* amorphous 5:1:3 indium-gallium-zinc oxide, Zn atom (bonded to 5 O; 3.33 Å from the defect) at interstitial H (charge -1; as H on metal; nearest metals In at 1.9 Å, In at 1.9 Å, In at 2.5 Å, In at 2.8 Å and Zn at 3.3 Å): HSE06 on r²SCAN geometries (remark: such values missed their lab check; a learned potential made the glass; usually not the lowest form at this charge) C_Q(⁶⁷Zn) -23.8 MHz
* amorphous 1:3:6 indium-gallium-zinc oxide, O atom (neighbours Zn at 1.88 Å (which has 4 O), Zn at 1.94 Å (3 O), In at 2.11 Å (5 O), Zn at 2.41 Å (5 O); 3.21 Å from the defect) at an O vacancy (charge 0; the missing O was bonded to 1 Ga and 3 Zn; nearest metals Zn at 1.5 Å, Zn at 1.6 Å, Zn at 1.9 Å, Ga at 2.6 Å and Zn at 3.1 Å), 1 eV broadening, energies calibrated against the measured ZnO peak: r²SCAN with a full core hole (remark: not checked against measurements; a learned potential made the glass; includes a lasting rearrangement of the glass) O K-edge XANES peak height (absolute cross section, peak 1 of 4) 0.77 Mb, O K-edge XAS peak cross-section (peak 2 of 4) 0.89 Mb, peak absorption cross section σ_peak at the oxygen K edge (3rd peak out of 4) 0.59 Mb, σ_abs at the 4th of 4 O K-edge maxima 0.37 Mb
* aqueous reaction HF + Si(OH)3(C(SiH3)3) → SiF(OH)3 + SiH3(CH(SiH3)2), pure water as a continuum only, non-dissociated solutes at 1 mol/L: r²SCAN-D4/SMD//B3LYP-D4 (remark: checked against only a few measurements; the continuum hydrates HF too weakly) Gibbs free energy change for the reaction at 25 °C -128.4 kJ mol⁻¹
* alpha-quartz SiO2 (#154), C atom occupying a Si lattice site paired with a F atom occupying an O lattice site, charge 0, spin 1/2, about C1 symmetry, nucleus: O with 1 C at 1.34 Å and 1 Si at 1.60 Å, 1.34 Å from the atom with the most spin: HSE p contribution to the site's PAW-sphere spin magnetisation 0.058 electrons
* monoclinic WO3 (#14), Ru atom occupying a W lattice site: DD-RSH-CAM nearest-neighbour Ru–O distance, charge state +2 1.65 angstrom, Ru dopant offset from the lattice site at q = +2 0.13 angstrom, nearest-neighbour Ru–O distance, charge state +1 1.73 angstrom, Ru dopant offset from the lattice site at q = +1 0.19 angstrom, nearest-neighbour Ru–O distance, charge state 0 1.76 angstrom, Ru dopant offset from the lattice site at q = 0 0.22 angstrom
* Cl–Re pair (neutral atoms, isolated), zero of energy at infinitely separated atoms, lowest electronic state obtained: scalar-relativistic MP2 (remark: not checked against measurements; lacks spin-orbit coupling, which matters here; less sure, as one determinant describes the pair poorly) pair interaction energy at an interatomic distance of 2 Å -2.435 eV
* wurtzite-structure Al0.83Sc0.17N with 4.17% of its cation sites occupied by Y, 0 GPa, one Al38Sc8Y2N48 quasirandom supercell, spatially uniform +P to −P switching through P6_3/mmc: r²SCAN+rVV10 (remark: not checked against measurements) barrier height for polarization switching 161.0 meV per formula unit, total energy change on polarization reversal with the dopant configuration frozen 0.9 meV per formula unit
* SiC (P63mc), P on Si's site at the single Shockley stacking fault (3,1) on (0001), 4H polytype, Zhdanov numbers counted towards the Si face, charge +1, relative to its cubic site in the bulk on the polar fault's lower-energy side: r²SCAN (VASP) (remark: not checked against measurements; uncertain by about 0.005 eV from the potential step across the fault) relative energy of the site in a cubic-stacked layer 0.9 Å from the fault centre towards the anion-terminated face 0.040 eV, site energy ΔE in a hexagonal (h) stacking environment, 1.6 Å from the centre of the planar defect towards the cation-terminated face 0.115 eV, relative energy of the site in a cubic-stacked layer 3.5 Å from the fault centre towards the anion-terminated face 0.000 eV, site energy ΔE in a hexagonal (h) stacking environment, 4.1 Å from the centre of the planar defect towards the cation-terminated face 0.079 eV, site energy ΔE in a hexagonal (h) stacking environment, 14.2 Å from the centre of the planar defect towards the cation-terminated face 0.055 eV
* bixbyite In2O3, Hg atom occupying an In lattice site, lowest-energy structure taken separately for each charge: r²SCAN (remark: not checked against measurements) Ω_rel for q = +1 with E_F at the valence-band maximum 3.9 Å^3, relaxation volume at charge +1, Fermi level at the bottom of the conduction band 9.3 Å^3, lower bound over defect orientations of the formation energy change per unit tensile biaxial strain in the (001) plane, charge +1, Fermi level at VBM -58 meV/%, maximum dE_f/dε over defect orientations for biaxial tensile strain in the (001) plane, q = +1, E_F at the VBM -31 meV/%, minimum ∂E_form/∂ε over orientations, uniaxial tension along [110] with lateral relaxation, charge state +1, Fermi level at E_v -67 meV/%, formation energy change per unit tensile strain under [110] uniaxial stress, highest value over orientations, q = +1, E_F at the valence band maximum 46 meV/%
* amorphous MoO3 with 4.1 OH per nm² (a model of molybdenum's native oxide), MoO2Cl2 adsorbed on a full inhibitor layer of (dimethylamino)trimethylsilane (bound by SiMe3(NMe2) + H* → SiC3H9* + C2H7N; 2.7 per nm²), less one molecule per cell,, 1.46 nm² cell, gas at 10 Pa: transition-state theory on r²SCAN+rVV10 (remark: not checked against measurements; one patch of a glass that a learned potential made; with estimated vibrations) log10 of the equilibrium site occupancy (fraction of sites) by the intact molecule at 400 °C, neglecting reactions -6.9
* crystalline InGaZnO4 (R3m) at a substitutional B doping level of 3.1×10²¹/cm³ (In-site fraction 25%), periodically doped crystal, Ga and Zn segregated by layer, neutral dopants in a C_s configuration, cell held at the pristine r2SCAN size and shape, no spin-orbit interaction: LAK on r²SCAN geometries (remark: not checked against measurements; the host is distorted throughout the cell) number of free carriers each dopant contributes to the host bands 0.00
* scandium-doped GaN, rocksalt phase, doping level 41.7% of cation sites, stress-free, Ga28Sc20N48 SQS supercell, one configuration: HSE06 on r²SCAN+rVV10 geometries (remark: not checked against measurements) valence band edge relative to the wurtzite VBM, with levels aligned at the anions 0.72 eV, shift of the conduction band minimum from its wurtzite-phase value, referenced to the anions -0.20 eV